At the GGA-PBE level, cubic YAg3B (Pm-3m) shows a DOS within ~0.2 eV of EF of 0.410 states/eV per atom.
At the SevenNet-0 (machine-learned potential) level, HgGaSn2O6 (R3) shows a B0 of 117 GPa.
According to AM05+U, tetragonal La3TiAl2O9 (P4/mmm) (+2% equibiaxial strain in (001)) has a total magnetic moment per atom of 0.06 μB/atom.
According to rev-vdW-DF2, trigonal WMnS2Se2 (P3m1) has a density ρ of 6.939 g cm⁻³, an average distance from each atom to its closest neighbor of 2.392 Å, a cell parameter a of 3.205 Å, a lattice parameter c of 12.40 Å and a ⟨d⟩ from the Mn site to its 6 NNs of 2.355 Å.
According to vdW-DF2, rock-salt LaSb (Fm-3m) (+2% biaxial strain in the (001) plane) has a frequency of the lowest Γ-point optical mode (negative values denote imaginary frequencies) of 91.79 cm^-1.
At the LDA level, trigonal Y3Sc2InN6 (P3m1) (remark: doubtful: it includes the strain energy of another functional's geometry) shows a formation enthalpy of -1.77 eV per atom.
According to GGA-PBEsol, a nanosheet of SnO (uniaxially strained by +3% along a shortest lattice vector) has an electron affinity (EA) of 2.57 eV.
At the GGA-PBEsol level, monoclinic Ga4Al2P5Sb (Cm) shows a formation enthalpy of -0.36 eV per atom.